DFT results

tetragonal Ta3Fe5B2 (space group P4/mbm)
functional: DFT-r2SCAN
ΔEf: -0.26 eV atom⁻¹

trigonal Ba3MgZn8 (space group P3m1)
functional: DFT-r2SCAN
ΔEf: -0.11 eV atom⁻¹

tetragonal SrRhAuGa2 (space group P4/nmm)
functional: DFT-r2SCAN
maximum ρλ over the transport axes: 20.5 ×10⁻¹⁶ Ω m²

trigonal ZnCoPuO6 (space group P-31c)
functional: r2SCAN+U shifted to the HSE06 gap
long-wavelength refractive index: 2.58
ε∞: 6.67
n at 589 nm: 2.83
optical birefringence (λ → ∞): 0.285
589 nm birefringence: 0.319
direct absorption edge (α = 1 μm⁻¹): 2.49 eV